First-principles data

Sc₃Hf₂TaIr₆ [Cmmm, no. 65] by r²SCAN → lattice constant a 4.368 Å, lattice constant b 13.09 Å, lattice constant c 7.063 Å, density 15.01 g/cm³, mean distance to the nearest neighbour 2.778 Å
LiCdBi [Cmcm, no. 63] by r2SCAN+rVV10 → computed band gap 0.00 eV